Calculated properties

At the r²SCAN+rVV10 level, Al on S's site in free-standing monolayer 2H-WS2 shows a ground-state charge for electron chemical potential at midgap of 0.00 e.
At the HSE level, Au_Pd point defect in a free-standing Cairo-pentagonal PdS2 monolayer shows a ground-state charge for electron chemical potential at midgap of 0.00 e, a highest thermodynamically stable charge state of 1 e and a lowest accessible stable charge state q of 0.00 e.